1. Si(100)-(2×1) surface with one NH2 and one H per dimer (all NH2 on the same side of the dimer row), etch step (*Si)2(*SiH)Si(NH2) + HF(g) + H2O(g) → (*Si)2SiF(NH2) + *SiH2 + H2O(g) (HF breaking the Si-Si dimer bond, with H2O as the proton's relay), 1.18 nm² surface cell: HSE06-D3(BJ)//r2SCAN+rVV10 with a ωB97M-V cluster correction (remark: not checked against measurements) co-adsorption energy of both molecules before reaction (negative if bound) -1.28 eV
2. amorphous SiO2 functionalized with Si-CH3 at 4.1 groups per nm², etch step (*O)2Si(CH3)2 + HF(g) + H2O(g) → (*O)2SiF(CH3) + CH4(g) + H2O(g) (HF replacing CH3, with H2O as the proton's relay), Si site with initial bond lengths Si-O 1.64, 1.65 Å and Si-C 1.84, 1.85 Å, breaking the 1.85 Å bond, 1.45 nm² cell: HSE06-D3(BJ)//r2SCAN+rVV10 with a CCSD(T) cluster correction (remark: not checked against measurements; one patch of a glass that a learned potential made; one site of one small amorphous model) co-adsorption energy of both molecules before reaction (negative if bound) -0.99 eV
3. β-Si3N4(0001) with a mixed termination of 6.0 NH2 nm⁻² and 6.0 NH nm⁻², etch step (*N)2(*NH)Si(SH) + HF(g) + H2O(g) → (*N)2(*NH)SiF + H2O(g) + H2S(g) (HF replacing SH, with H2O as the proton's relay), 1.50 nm² surface cell: r2SCAN+rVV10 (remark: not checked against measurements) co-adsorption energy of both molecules before reaction (negative if bound) -1.48 eV
4. slab of Ge(111) whose top-layer atoms are each capped with one H, etch step (*Ge)SiF3 + HF(g) + H2O(g) → *GeH + H2O(g) + SiF4(g) (HF breaking the last Si-Ge back bond, with H2O as the proton's relay), 1.25 nm² surface cell: HSE06-D3(BJ)//r2SCAN+rVV10 with a ωB97M-V cluster correction (remark: not checked against measurements) co-adsorption energy of both molecules before reaction (negative if bound) -0.71 eV